Computed values

FeKO₂ (Pna2₁, No. 33) (gap: own, wavelength: 589, thickness: 500) was studied in r2SCAN+U, where its calculated optical absorption edge minus bandgap equals 0.02 eV, its spread in the absorption edge across light polarizations equals 0.00 eV, its abs. coeff. (589 nm) equals 0.00 per μm, its photovoltaic efficiency limit for an absorber thickness of 500 nm equals 0.7 %, its refractive index n (λ = 589 nm) equals 2.01 and its optical birefringence at 589 nm equals 0.020. Within an independent-particle absorption spectrum (r2SCAN+U, shifted to HSE06's gap), Fe3O4 (I41/amd) (gap: HSE06, wavelength: 589, thickness: 500) is found to have a calculated optical absorption edge minus bandgap of 1.88 eV, a refractive index n (λ = 589 nm) of 2.44 and an optical birefringence at 589 nm of 0.009. Experimentally, Fe3O4 (Fd-3m) has a refractive index of 2.42 (at 589 nm, 298 K). Within an independent-particle absorption spectrum (PBE, shifted to HSE06's gap), Ba₃Er₄O₉ (R3, No. 146) (gap: HSE06, wavelength: 589, thickness: 500) (remark: 4f levels left out) is found to have a calculated optical absorption edge minus bandgap of 0.11 eV, a spread in the absorption edge across light polarizations of 0.26 eV, an abs. coeff. (589 nm) of 0.00 per μm, a photovoltaic efficiency limit for an absorber thickness of 500 nm of 0.0 %, a refractive index n (λ = 589 nm) of 2.01 and an optical birefringence at 589 nm of 0.026. HNaS (P2₁/m, No. 11) (gap: HSE06, wavelength: 589, thickness: 500) was studied in an independent-particle absorption spectrum (r2SCAN+rVV10, shifted to HSE06's gap), where its calculated optical absorption edge minus bandgap equals 0.04 eV, its spread in the absorption edge across light polarizations equals 0.97 eV, its abs. coeff. (589 nm) equals 0.00 per μm, its photovoltaic efficiency limit for an absorber thickness of 500 nm equals 0.0 %, its refractive index n (λ = 589 nm) equals 1.87 and its optical birefringence at 589 nm equals 0.017.